Relaxed structures from a DFT study of these cases:
- H2 adsorbed on amorphous HfO2 with 6.7 OH per nm², carrying the product of O-H* + Ru(dmpd)2 → O-Ru(dmpd)* + Hdmpd
- the reaction Ru(dmpd)* + H2 → RuH* + Hdmpd on amorphous HfO2 with 6.7 OH per nm², carrying the product of O-H* + Ru(dmpd)2 → O-Ru(dmpd)* + Hdmpd
- the reaction Ru(dmpd)* + H2 → RuH(dmpd)* + H* (with that H on an atom that held the fragment) on amorphous HfO2 with 6.7 OH per nm², carrying the product of O-H* + Ru(dmpd)2 → O-Ru(dmpd)* + Hdmpd

They can include metastable forms and reference structures, such as a clean host or a free molecule. Learned potentials proposed many of the starting structures, and made any amorphous part.

A slab (C7H24Hf28O63Ru), relaxed in r2SCAN+rVV10 with the first 49 atoms held:
123
Lattice="11.0452 0 0 -0.3012 10.8186 0 0 0 30" pbc="T T F"
H 3.936 6.808 6
O 4.147 7.473 6.655
H 0.503 1.544 7.021
H 2.618 3.776 7.005
O 1.034 0.885 7.479
O 1.971 3.436 7.627
H 6.892 8.544 7.691
O 1.544 9.102 7.87
O 9.528 8.735 8.066
Hf 3.057 7.979 8.209
H 4.377 10.627 8.22
O 2.018 6.307 8.3
O 4.565 9.685 8.312
O 6.901 8.257 8.61
Hf -0.088 9.996 8.559
O 10.165 4.413 8.75
Hf 2.333 1.742 8.914
O 4.261 1.958 8.916
Hf 1.026 4.792 8.981
H 6.879 6.044 8.958
O 9.872 0.572 9.287
O 6.962 5.309 9.578
O 7.571 2.533 9.751
Hf 8.725 8.243 9.782
O 1.72 0.124 9.932
Hf 5.617 9.168 10.042
O 1.548 3.061 10.13
Hf 8.717 4.309 10.109
O 3.958 7.954 10.117
Hf 5.618 2.347 10.356
O 9.403 6.454 10.389
O 10.53 9.066 10.431
O 5.564 0.263 10.567
Hf 8.797 1.012 10.78
O 7.66 9.826 10.836
O 0.983 5.385 10.872
O 5.046 4.194 10.951
O 6.887 7.56 10.973
O 9.74 2.813 11.216
Hf 6.206 5.764 11.69
O 1.466 8.172 11.661
Hf 0.733 10.249 11.7
Hf -0.152 6.857 11.828
Hf 0.517 3.438 11.92
O 7.726 4.499 11.956
O 4.279 2.079 12.061
O 6.846 1.814 12.203
Hf 3.387 7.977 12.179
O 5.192 9.052 12.168
O 9.96 0.158 12.262
O 0.981 1.477 12.341
O 4.175 6.114 12.333
O 2.798 10.176 12.55
Hf 5.153 0.302 12.644
O 10.299 5.041 12.6
Hf 7.391 8.699 12.738
Hf 4.029 3.995 12.78
O 9.417 8.092 12.796
O 2.084 3.874 13.149
O 6.751 6.888 13.463
O 6.698 10.458 13.479
Hf 7.488 3.127 13.608
O 5.785 4.264 13.607
O 0.461 9.906 13.734
O 0.404 6.868 13.921
Hf 10.787 1.058 13.988
O -0.076 3.154 14.223
O 3.027 8.114 14.249
O 8.865 1.727 14.253
O 4.426 0.18 14.528
Hf 10.228 5.156 14.586
O 8.285 4.709 14.804
Hf 10.17 8.602 14.756
O 7.95 8.766 14.831
Hf 2.271 10.104 14.759
H 5.805 4.926 14.869
O 3.197 5.196 14.983
Hf 7.909 0.132 15.133
O 1.563 1.226 15.077
O 6.573 1.86 15.074
Hf 1.85 3.313 15.138
O 3.895 2.866 15.213
Hf 7.434 6.715 15.369
Hf 1.935 6.805 15.37
O 9.63 10.521 15.394
O 9.475 6.847 15.623
O 0.754 5.042 15.827
O 5.864 5.379 15.799
O 1.007 8.613 15.872
Hf 4.957 1.373 16.124
Hf 4.209 4.605 16.703
O 3.119 10.728 16.719
O 6.205 10.652 16.661
O 6.632 7.701 16.94
H 6.108 9.708 16.905
O 2.376 3.569 17.227
O 3.002 6.412 17.179
H 2.792 0.003 17.442
O 5.176 2.887 17.488
H 6.091 7.155 17.526
H 1.703 4.154 17.593
H 7.829 1.323 17.833
H 9.038 2.685 17.89
H 3.211 7.016 17.894
H 9.156 4.512 17.955
H 8.103 5.986 18.031
C 8.133 2.255 18.302
C 8.298 4.986 18.421
O 5.199 5.352 18.449
Ru 6.643 3.731 18.642
H 4.752 5.466 19.292
H 6.725 0.474 19.657
C 7.799 2.328 19.68
C 8.014 4.863 19.818
H 7.147 6.813 19.98
C 7.181 1.149 20.382
C 7.84 3.577 20.394
C 7.622 6.07 20.623
H 7.952 0.584 20.916
H 6.423 1.455 21.106
H 8.508 6.541 21.058
H 7.437 3.559 21.404
H 6.939 5.818 21.438

A slab (C7H26Hf28O63Ru), relaxed in r2SCAN+rVV10 with the first 49 atoms held:
125
Lattice="11.0452 0 0 -0.3012 10.8186 0 0 0 30" pbc="T T F"
H 3.936 6.808 6
O 4.147 7.473 6.655
H 0.503 1.544 7.021
H 2.618 3.776 7.005
O 1.034 0.885 7.479
O 1.971 3.436 7.627
H 6.892 8.544 7.691
O 1.544 9.102 7.87
O 9.528 8.735 8.066
Hf 3.057 7.979 8.209
H 4.377 10.627 8.22
O 2.018 6.307 8.3
O 4.565 9.685 8.312
O 6.901 8.257 8.61
Hf -0.088 9.996 8.559
O 10.165 4.413 8.75
Hf 2.333 1.742 8.914
O 4.261 1.958 8.916
Hf 1.026 4.792 8.981
H 6.879 6.044 8.958
O 9.872 0.572 9.287
O 6.962 5.309 9.578
O 7.571 2.533 9.751
Hf 8.725 8.243 9.782
O 1.72 0.124 9.932
Hf 5.617 9.168 10.042
O 1.548 3.061 10.13
Hf 8.717 4.309 10.109
O 3.958 7.954 10.117
Hf 5.618 2.347 10.356
O 9.403 6.454 10.389
O 10.53 9.066 10.431
O 5.564 0.263 10.567
Hf 8.797 1.012 10.78
O 7.66 9.826 10.836
O 0.983 5.385 10.872
O 5.046 4.194 10.951
O 6.887 7.56 10.973
O 9.74 2.813 11.216
Hf 6.206 5.764 11.69
O 1.466 8.172 11.661
Hf 0.733 10.249 11.7
Hf -0.152 6.857 11.828
Hf 0.517 3.438 11.92
O 7.726 4.499 11.956
O 4.279 2.079 12.061
O 6.846 1.814 12.203
Hf 3.387 7.977 12.179
O 5.192 9.052 12.168
O 9.964 0.16 12.261
O 0.986 1.479 12.343
O 4.174 6.114 12.335
O 2.796 10.178 12.549
Hf 5.15 0.3 12.642
O 10.297 5.041 12.598
Hf 7.389 8.7 12.739
Hf 4.032 3.99 12.789
O 9.415 8.092 12.799
O 2.082 3.896 13.147
O 6.744 6.892 13.463
O 6.696 10.46 13.482
Hf 7.487 3.13 13.605
O 5.792 4.274 13.606
O 0.46 9.905 13.735
O 0.404 6.87 13.92
Hf 10.79 1.059 13.988
O -0.071 3.155 14.222
O 3.027 8.114 14.247
O 8.869 1.729 14.25
O 4.435 0.159 14.53
Hf 10.233 5.157 14.583
O 8.288 4.713 14.802
Hf 10.171 8.602 14.757
O 7.946 8.765 14.837
Hf 2.271 10.1 14.759
H 5.808 4.92 14.888
O 3.203 5.199 15.003
Hf 7.911 0.14 15.132
O 1.567 1.224 15.077
O 6.583 1.88 15.089
Hf 1.857 3.314 15.133
O 3.897 2.863 15.166
Hf 7.441 6.711 15.363
Hf 1.94 6.803 15.367
O 9.629 10.523 15.396
O 9.477 6.844 15.626
O 0.754 5.05 15.824
O 5.878 5.36 15.821
O 1.006 8.612 15.874
Hf 4.947 1.375 16.114
Hf 4.214 4.598 16.727
O 3.119 10.718 16.718
O 6.237 10.7 16.687
O 6.684 7.646 16.983
H 6.135 9.772 16.968
O 2.35 3.587 17.22
O 3.015 6.44 17.18
H 2.787 0.017 17.432
O 5.011 2.838 17.5
H 1.668 4.198 17.526
H 7.844 4.537 17.477
H 6.102 7.097 17.524
H 3.122 7.047 17.913
H 8.424 2.922 18.042
C 7.868 3.818 18.291
O 5.134 5.25 18.529
H 7.824 1.369 18.859
H 7.668 6.408 18.957
Ru 6.029 3.36 19.242
H 4.679 5.703 19.24
C 6.987 1.484 19.533
H 6.373 0.589 19.603
C 7.9 4.376 19.61
C 8.08 5.853 19.8
H 9.151 6.08 19.833
H 4.474 2.776 19.958
H 4.714 3.441 20.418
C 7.068 2.255 20.728
H 7.625 6.211 20.724
C 7.592 3.588 20.751
H 7.525 4.116 21.699
H 5.618 1.064 21.768
C 6.44 1.743 21.996
H 7.181 1.178 22.569
H 6.064 2.55 22.627

A slab (C7H26Hf28O63Ru), relaxed in r2SCAN+rVV10 with the first 49 atoms held:
125
Lattice="11.0452 0 0 -0.3012 10.8186 0 0 0 30" pbc="T T F"
H 3.936 6.808 6
O 4.147 7.473 6.655
H 0.503 1.544 7.021
H 2.618 3.776 7.005
O 1.034 0.885 7.479
O 1.971 3.436 7.627
H 6.892 8.544 7.691
O 1.544 9.102 7.87
O 9.528 8.735 8.066
Hf 3.057 7.979 8.209
H 4.377 10.627 8.22
O 2.018 6.307 8.3
O 4.565 9.685 8.312
O 6.901 8.257 8.61
Hf -0.088 9.996 8.559
O 10.165 4.413 8.75
Hf 2.333 1.742 8.914
O 4.261 1.958 8.916
Hf 1.026 4.792 8.981
H 6.879 6.044 8.958
O 9.872 0.572 9.287
O 6.962 5.309 9.578
O 7.571 2.533 9.751
Hf 8.725 8.243 9.782
O 1.72 0.124 9.932
Hf 5.617 9.168 10.042
O 1.548 3.061 10.13
Hf 8.717 4.309 10.109
O 3.958 7.954 10.117
Hf 5.618 2.347 10.356
O 9.403 6.454 10.389
O 10.53 9.066 10.431
O 5.564 0.263 10.567
Hf 8.797 1.012 10.78
O 7.66 9.826 10.836
O 0.983 5.385 10.872
O 5.046 4.194 10.951
O 6.887 7.56 10.973
O 9.74 2.813 11.216
Hf 6.206 5.764 11.69
O 1.466 8.172 11.661
Hf 0.733 10.249 11.7
Hf -0.152 6.857 11.828
Hf 0.517 3.438 11.92
O 7.726 4.499 11.956
O 4.279 2.079 12.061
O 6.846 1.814 12.203
Hf 3.387 7.977 12.179
O 5.192 9.052 12.168
O 9.963 0.158 12.26
O 0.984 1.477 12.341
O 4.174 6.114 12.331
Hf 5.15 0.301 12.643
O 10.299 5.041 12.599
O 2.798 10.177 12.55
Hf 7.388 8.698 12.74
Hf 4.029 3.994 12.78
O 9.415 8.093 12.797
O 2.084 3.878 13.148
O 6.746 6.888 13.463
O 6.696 10.459 13.484
Hf 7.489 3.128 13.607
O 5.786 4.262 13.604
O 0.461 9.906 13.734
O 0.404 6.87 13.919
Hf 10.788 1.058 13.986
O 8.866 1.725 14.248
O -0.073 3.154 14.222
O 3.028 8.116 14.249
O 4.425 0.188 14.529
Hf 10.232 5.155 14.584
O 8.287 4.709 14.8
Hf 10.17 8.601 14.756
O 7.946 8.763 14.836
Hf 2.271 10.106 14.76
H 5.806 4.916 14.872
O 3.198 5.199 14.987
Hf 7.91 0.133 15.135
O 1.565 1.226 15.076
O 6.582 1.871 15.094
Hf 1.854 3.314 15.138
O 3.898 2.868 15.209
Hf 7.44 6.707 15.368
Hf 1.936 6.807 15.368
O 9.629 10.521 15.394
O 9.479 6.843 15.622
O 0.756 5.045 15.823
O 5.87 5.363 15.802
O 1.006 8.615 15.871
Hf 4.958 1.375 16.126
Hf 4.209 4.613 16.71
O 3.122 10.722 16.719
O 6.206 10.652 16.658
H 6.106 9.716 16.917
O 6.674 7.649 16.977
O 2.367 3.576 17.227
O 3 6.422 17.178
H 2.499 10.81 17.446
O 5.101 2.87 17.521
H 6.128 7.091 17.549
H 1.691 4.165 17.583
H 8.156 5.502 17.817
H 3.194 7.029 17.895
H 9.039 3.94 18.046
H 8.731 2.148 18.412
C 8.245 4.587 18.405
O 5.183 5.346 18.456
H 7.364 0.963 18.563
Ru 6.473 3.614 18.834
C 7.766 1.927 18.858
H 4.726 5.559 19.273
H 7.428 6.848 19.552
H 3.134 3.244 19.768
C 7.974 4.791 19.801
C 7.436 2.337 20.178
C 7.774 6.178 20.34
H 6.103 0.69 20.514
H 3.181 3.414 20.492
C 7.649 3.687 20.627
H 8.726 6.577 20.704
C 6.662 1.426 21.093
H 7.061 6.2 21.167
H 7.261 3.929 21.613
H 7.35 0.877 21.744
H 5.965 1.978 21.727

A slab (C7H24Hf28O63Ru), relaxed in r2SCAN+rVV10 with the first 49 atoms held:
123
Lattice="11.0452 0 0 -0.3012 10.8186 0 0 0 30" pbc="T T F"
H 3.936 6.808 6
O 4.147 7.473 6.655
H 0.503 1.544 7.021
H 2.618 3.776 7.005
O 1.034 0.885 7.479
O 1.971 3.436 7.627
H 6.892 8.544 7.691
O 1.544 9.102 7.87
O 9.528 8.735 8.066
Hf 3.057 7.979 8.209
H 4.377 10.627 8.22
O 2.018 6.307 8.3
O 4.565 9.685 8.312
O 6.901 8.257 8.61
Hf -0.088 9.996 8.559
O 10.165 4.413 8.75
Hf 2.333 1.742 8.914
O 4.261 1.958 8.916
Hf 1.026 4.792 8.981
H 6.879 6.044 8.958
O 9.872 0.572 9.287
O 6.962 5.309 9.578
O 7.571 2.533 9.751
Hf 8.725 8.243 9.782
O 1.72 0.124 9.932
Hf 5.617 9.168 10.042
O 1.548 3.061 10.13
Hf 8.717 4.309 10.109
O 3.958 7.954 10.117
Hf 5.618 2.347 10.356
O 9.403 6.454 10.389
O 10.53 9.066 10.431
O 5.564 0.263 10.567
Hf 8.797 1.012 10.78
O 7.66 9.826 10.836
O 0.983 5.385 10.872
O 5.046 4.194 10.951
O 6.887 7.56 10.973
O 9.74 2.813 11.216
Hf 6.206 5.764 11.69
O 1.466 8.172 11.661
Hf 0.733 10.249 11.7
Hf -0.152 6.857 11.828
Hf 0.517 3.438 11.92
O 7.726 4.499 11.956
O 4.279 2.079 12.061
O 6.846 1.814 12.203
Hf 3.387 7.977 12.179
O 5.192 9.052 12.168
O 9.963 0.158 12.26
O 0.983 1.478 12.342
O 4.174 6.114 12.333
Hf 5.15 0.301 12.643
O 10.299 5.04 12.599
O 2.798 10.177 12.55
Hf 7.389 8.698 12.74
Hf 4.028 3.994 12.779
O 9.415 8.092 12.797
O 2.084 3.879 13.149
O 6.745 6.889 13.462
O 6.695 10.458 13.484
Hf 7.488 3.127 13.608
O 5.785 4.261 13.604
O 0.461 9.906 13.734
O 0.405 6.869 13.919
Hf 10.788 1.058 13.987
O 8.865 1.725 14.249
O -0.074 3.154 14.224
O 3.028 8.116 14.249
O 4.425 0.188 14.529
Hf 10.232 5.155 14.584
O 8.287 4.708 14.801
Hf 10.17 8.601 14.756
O 7.946 8.762 14.835
Hf 2.271 10.107 14.759
H 5.803 4.917 14.872
O 3.198 5.198 14.989
Hf 7.91 0.132 15.135
O 1.565 1.225 15.078
O 6.582 1.871 15.095
Hf 1.854 3.315 15.139
O 3.898 2.867 15.215
Hf 7.439 6.705 15.367
Hf 1.936 6.807 15.368
O 9.629 10.52 15.395
O 9.478 6.843 15.621
O 0.756 5.046 15.824
O 5.869 5.363 15.802
O 1.006 8.614 15.871
Hf 4.958 1.375 16.128
Hf 4.208 4.612 16.714
O 6.207 10.65 16.658
O 3.123 10.721 16.72
H 6.106 9.713 16.915
O 6.675 7.647 16.977
O 2.366 3.579 17.226
O 3.001 6.424 17.18
H 2.496 10.817 17.442
O 5.11 2.871 17.522
H 6.128 7.087 17.545
H 1.69 4.171 17.577
H 8.158 5.497 17.789
H 3.188 7.034 17.895
H 9.046 3.938 18.017
H 8.737 2.144 18.383
C 8.253 4.585 18.38
O 5.192 5.342 18.456
H 7.371 0.961 18.555
C 7.778 1.926 18.842
Ru 6.486 3.613 18.825
H 4.758 5.588 19.275
H 7.442 6.848 19.525
C 7.994 4.793 19.777
C 7.463 2.341 20.165
C 7.796 6.183 20.313
H 6.142 0.69 20.525
C 7.68 3.691 20.609
H 8.751 6.584 20.666
C 6.707 1.43 21.093
H 7.092 6.206 21.147
H 7.305 3.935 21.6
H 7.408 0.886 21.735
H 6.018 1.98 21.737

A slab (C7H26Hf28O63Ru), relaxed in r2SCAN+rVV10 with the first 49 atoms held:
125
Lattice="11.0452 0 0 -0.3012 10.8186 0 0 0 30" pbc="T T F"
H 3.936 6.808 6
O 4.146 7.474 6.655
H 0.503 1.544 7.021
H 2.618 3.776 7.005
O 1.034 0.885 7.479
O 1.971 3.436 7.627
H 6.892 8.544 7.691
O 1.544 9.102 7.87
O 9.528 8.735 8.066
Hf 3.057 7.979 8.209
H 4.377 10.627 8.22
O 2.018 6.307 8.3
O 4.565 9.685 8.312
O 6.901 8.256 8.61
Hf -0.088 9.996 8.558
O 10.165 4.413 8.75
Hf 2.333 1.742 8.914
O 4.261 1.958 8.916
Hf 1.026 4.792 8.981
H 6.879 6.044 8.958
O 9.872 0.572 9.287
O 6.962 5.309 9.578
O 7.57 2.533 9.751
Hf 8.725 8.243 9.782
O 1.72 0.124 9.932
Hf 5.617 9.168 10.042
O 1.548 3.061 10.13
Hf 8.717 4.309 10.109
O 3.958 7.954 10.117
Hf 5.618 2.347 10.356
O 9.403 6.454 10.39
O 10.53 9.066 10.431
O 5.564 0.263 10.567
Hf 8.797 1.012 10.78
O 7.66 9.826 10.836
O 0.983 5.385 10.872
O 5.046 4.194 10.951
O 6.887 7.56 10.973
O 9.74 2.813 11.216
Hf 6.206 5.764 11.69
O 1.466 8.172 11.661
Hf 0.732 10.249 11.7
Hf -0.152 6.857 11.828
Hf 0.517 3.438 11.92
O 7.726 4.499 11.956
O 4.279 2.08 12.061
O 6.846 1.814 12.203
Hf 3.387 7.977 12.179
O 5.192 9.052 12.168
O 9.961 0.163 12.261
O 0.983 1.479 12.341
O 4.172 6.113 12.33
O 2.796 10.177 12.547
Hf 5.154 0.3 12.635
O 10.302 5.04 12.599
Hf 7.384 8.7 12.745
Hf 4.027 3.996 12.773
O 9.409 8.093 12.791
O 2.086 3.885 13.158
O 6.737 6.889 13.467
O 6.689 10.461 13.493
Hf 7.487 3.128 13.609
O 5.781 4.258 13.601
O 0.453 9.905 13.731
O 0.397 6.874 13.918
Hf 10.788 1.062 13.99
O -0.071 3.154 14.23
O 3.02 8.113 14.244
O 8.861 1.725 14.255
O 4.421 0.168 14.525
Hf 10.229 5.153 14.584
O 8.284 4.708 14.777
Hf 10.156 8.598 14.752
O 7.945 8.765 14.834
Hf 2.252 10.09 14.76
H 5.799 4.876 14.886
O 3.205 5.213 15.011
Hf 7.914 0.132 15.146
O 1.572 1.227 15.073
O 6.571 1.879 15.103
O 3.91 2.874 15.238
Hf 1.862 3.32 15.152
Hf 7.425 6.69 15.371
Hf 1.925 6.809 15.372
O 9.63 10.521 15.394
O 9.465 6.843 15.612
O 0.758 5.054 15.818
O 5.877 5.311 15.82
O 1 8.618 15.868
Hf 4.941 1.332 16.088
Hf 4.199 4.659 16.748
O 3.116 10.687 16.708
O 6.215 10.674 16.673
O 6.616 7.663 16.931
H 6.117 9.742 16.952
O 2.363 3.595 17.233
O 3.005 6.45 17.181
H 8.368 5.296 17.462
H 2.515 10.752 17.455
O 4.975 2.795 17.598
H 1.674 4.16 17.604
H 6.117 7.116 17.555
H 8.989 3.647 17.869
H 3.164 7.031 17.927
C 8.373 4.48 18.181
O 5.159 5.337 18.496
H 8.637 2.012 18.618
H 4.844 2.72 18.637
H 7.86 6.947 18.946
Ru 6.526 3.649 19.132
H 7.294 0.964 19.236
C 7.767 1.943 19.262
H 4.687 5.544 19.306
C 8.228 4.903 19.522
C 8.118 6.372 19.834
H 5.178 2.972 19.926
H 9.085 6.738 20.193
C 7.709 2.61 20.52
C 7.991 4.011 20.619
H 7.378 6.568 20.613
H 6.497 1.115 21.462
H 7.805 4.475 21.583
C 7.181 1.916 21.744
H 8.011 1.469 22.301
H 6.653 2.604 22.405

A slab (C7H26Hf28O63Ru), relaxed in r2SCAN+rVV10 with the first 49 atoms held:
125
Lattice="11.0452 0 0 -0.3012 10.8186 0 0 0 30" pbc="T T F"
H 3.936 6.808 6
O 4.147 7.473 6.655
H 0.503 1.544 7.021
H 2.618 3.776 7.005
O 1.034 0.885 7.479
O 1.971 3.436 7.627
H 6.892 8.544 7.691
O 1.544 9.102 7.87
O 9.528 8.735 8.066
Hf 3.057 7.979 8.209
H 4.377 10.627 8.22
O 2.018 6.307 8.3
O 4.565 9.685 8.312
O 6.901 8.257 8.61
Hf -0.088 9.996 8.559
O 10.165 4.413 8.75
Hf 2.333 1.742 8.914
O 4.261 1.958 8.916
Hf 1.026 4.792 8.981
H 6.879 6.044 8.958
O 9.872 0.572 9.287
O 6.962 5.309 9.578
O 7.571 2.533 9.751
Hf 8.725 8.243 9.782
O 1.72 0.124 9.932
Hf 5.617 9.168 10.042
O 1.548 3.061 10.13
Hf 8.717 4.309 10.109
O 3.958 7.954 10.117
Hf 5.618 2.347 10.356
O 9.403 6.454 10.389
O 10.53 9.066 10.431
O 5.564 0.263 10.567
Hf 8.797 1.012 10.78
O 7.66 9.826 10.836
O 0.983 5.385 10.872
O 5.046 4.194 10.951
O 6.887 7.56 10.973
O 9.74 2.813 11.216
Hf 6.206 5.764 11.69
O 1.466 8.172 11.661
Hf 0.733 10.249 11.7
Hf -0.152 6.857 11.828
Hf 0.517 3.438 11.92
O 7.726 4.499 11.956
O 4.279 2.079 12.061
O 6.846 1.814 12.203
Hf 3.387 7.977 12.179
O 5.192 9.052 12.168
O 9.982 0.159 12.245
O 0.996 1.485 12.346
O 4.175 6.12 12.335
Hf 5.151 0.298 12.641
O 10.293 5.043 12.596
O 2.798 10.183 12.551
Hf 4.028 3.983 12.793
O 9.411 8.101 12.816
Hf 7.383 8.689 12.756
O 2.073 3.923 13.141
O 6.766 6.88 13.461
O 6.7 10.455 13.502
Hf 7.489 3.138 13.59
O 5.8 4.29 13.577
O 0.461 9.911 13.735
O 0.413 6.869 13.916
Hf 10.789 1.059 13.977
O 8.862 1.721 14.212
O -0.074 3.154 14.217
O 3.026 8.127 14.254
O 4.442 0.162 14.531
Hf 10.253 5.155 14.58
O 8.299 4.717 14.817
H 5.747 5.012 14.807
Hf 10.175 8.607 14.76
Hf 2.273 10.109 14.76
O 7.915 8.741 14.893
O 3.202 5.23 14.994
Hf 7.903 0.166 15.148
O 1.562 1.231 15.077
O 6.585 1.906 15.089
O 3.899 2.881 15.073
Hf 1.86 3.321 15.121
Hf 7.485 6.657 15.376
Hf 1.938 6.813 15.377
O 9.616 10.522 15.383
O 9.514 6.84 15.628
O 5.827 5.445 15.738
O 0.763 5.042 15.822
O 0.997 8.629 15.87
Hf 4.919 1.441 16.081
Hf 4.215 4.673 16.731
O 6.178 10.74 16.687
O 3.125 10.761 16.716
H 5.924 9.85 16.959
H 9.131 1.575 17.096
H 8.502 1.981 17.13
O 2.39 3.562 17.189
O 2.972 6.434 17.195
O 6.954 7.277 17.252
H 2.801 0.061 17.437
O 5.035 2.897 17.499
H 1.704 4.138 17.55
H 7.573 7.839 17.726
H 3.129 6.938 17.995
H 5.88 6.135 18.187
O 5.235 5.418 18.374
H 6.906 0.986 18.872
Ru 6.001 3.623 19.17
C 7.099 1.836 19.521
H 7.998 5.487 19.47
H 8.154 2.036 19.668
H 4.824 0.516 19.849
H 8.608 3.824 19.855
C 7.763 4.502 19.873
C 6.145 2.051 20.548
C 5.005 1.091 20.76
H 6.362 6.59 20.766
C 6.801 4.5 20.929
H 4.082 1.604 21.035
C 6.095 3.303 21.255
C 6.293 5.792 21.507
H 5.248 0.378 21.554
H 5.253 5.715 21.83
H 5.239 3.434 21.913
H 6.899 6.089 22.368

A slab (C7H26Hf28O63Ru), relaxed in r2SCAN+rVV10 with the first 49 atoms held:
125
Lattice="11.0452 0 0 -0.3012 10.8186 0 0 0 30" pbc="T T F"
H 3.936 6.808 6
O 4.147 7.473 6.655
H 0.503 1.544 7.021
H 2.618 3.776 7.005
O 1.034 0.885 7.479
O 1.971 3.436 7.627
H 6.892 8.544 7.691
O 1.544 9.102 7.87
O 9.528 8.735 8.066
Hf 3.057 7.979 8.209
H 4.377 10.627 8.22
O 2.018 6.307 8.3
O 4.565 9.685 8.312
O 6.901 8.257 8.61
Hf -0.088 9.996 8.559
O 10.165 4.413 8.75
Hf 2.333 1.742 8.914
O 4.261 1.958 8.916
Hf 1.026 4.792 8.981
H 6.879 6.044 8.958
O 9.872 0.572 9.287
O 6.962 5.309 9.578
O 7.571 2.533 9.751
Hf 8.725 8.243 9.782
O 1.72 0.124 9.932
Hf 5.617 9.168 10.042
O 1.548 3.061 10.13
Hf 8.717 4.309 10.109
O 3.958 7.954 10.117
Hf 5.618 2.347 10.356
O 9.403 6.454 10.389
O 10.53 9.066 10.431
O 5.564 0.263 10.567
Hf 8.797 1.012 10.78
O 7.66 9.826 10.836
O 0.983 5.385 10.872
O 5.046 4.194 10.951
O 6.887 7.56 10.973
O 9.74 2.813 11.216
Hf 6.206 5.764 11.69
O 1.466 8.172 11.661
Hf 0.733 10.249 11.7
Hf -0.152 6.857 11.828
Hf 0.517 3.438 11.92
O 7.726 4.499 11.956
O 4.279 2.079 12.061
O 6.846 1.814 12.203
Hf 3.387 7.977 12.179
O 5.192 9.052 12.168
O 9.973 0.162 12.254
O 0.992 1.482 12.345
O 4.175 6.12 12.335
Hf 5.147 0.298 12.641
O 10.293 5.043 12.596
O 2.797 10.184 12.552
Hf 4.029 3.986 12.79
O 9.413 8.1 12.814
Hf 7.385 8.686 12.75
O 2.076 3.92 13.139
O 6.765 6.878 13.458
O 6.701 10.456 13.487
Hf 7.488 3.137 13.591
O 5.799 4.287 13.578
O 0.462 9.913 13.736
O 0.414 6.868 13.916
Hf 10.79 1.061 13.983
O 8.863 1.726 14.232
O -0.071 3.156 14.211
O 3.027 8.127 14.254
O 4.447 0.161 14.534
Hf 10.252 5.154 14.581
O 8.296 4.72 14.814
H 5.745 5.015 14.805
Hf 10.177 8.608 14.761
Hf 2.275 10.111 14.762
O 7.914 8.742 14.885
O 3.202 5.226 14.993
Hf 7.898 0.155 15.132
O 1.563 1.232 15.078
O 6.586 1.899 15.086
O 3.901 2.881 15.084
Hf 1.861 3.324 15.122
Hf 7.482 6.66 15.373
Hf 1.94 6.812 15.377
O 9.612 10.522 15.387
O 9.512 6.842 15.627
O 5.824 5.451 15.734
O 0.766 5.043 15.821
O 0.999 8.629 15.871
Hf 4.924 1.445 16.088
Hf 4.218 4.667 16.731
O 6.201 10.746 16.693
O 3.132 10.761 16.717
H 9.165 3.056 16.969
H 5.965 9.856 16.982
H 9.827 2.756 17.143
O 2.391 3.56 17.191
O 2.974 6.431 17.194
O 6.939 7.302 17.239
H 2.813 0.054 17.444
O 5.064 2.907 17.493
H 1.706 4.133 17.557
H 7.57 7.851 17.713
H 3.128 6.937 17.994
H 5.868 6.166 18.186
O 5.246 5.427 18.369
H 7.35 1.243 18.496
Ru 6.118 3.673 19.113
C 7.445 2.025 19.245
H 5.38 0.372 19.416
H 8.465 2.347 19.41
H 7.878 5.737 19.64
H 8.698 4.13 19.815
C 7.774 4.688 19.916
C 6.493 1.975 20.296
C 5.497 0.851 20.39
H 4.518 1.198 20.726
C 6.826 4.434 20.951
H 6.124 6.456 21.033
H 5.846 0.084 21.09
C 6.287 3.121 21.136
C 6.151 5.57 21.67
H 5.429 3.064 21.802
H 5.127 5.322 21.954
H 6.704 5.832 22.577
